compound, space group, method, remark, ratio of bulk to shear moduli (K/G), longitudinal elastic wave velocity (vl) [km s⁻¹], transverse acoustic velocity [km s⁻¹], mean sound speed [km s⁻¹], θ_Debye [K], theoretical minimum κL [W m-1 K-1]
WVSi₄, C2/m, r²SCAN, "metallic, and in good metals electrons carry most of the heat", 1.20, 7.73, 4.86, 5.35, 677, 1.8
AuPt₂Sc, P4/mmm, r²SCAN, "metallic, and in good metals electrons carry most of the heat", 2.35, 4.38, 2.28, 2.55, 299, 0.77